Calculated properties

| compound | symmetry | method | result | experiment |
|---|---|---|---|---|
| rocksalt HfC | No. 225 | B3LYP | bulk modulus B 235 GPa | bulk modulus = 242 GPa (B1 NaCl, 298 K) |
| cubic Nb3Sn | - | hybrid DFT (HSE06) | total magnetic moment per atom 0.25 μB/atom | - |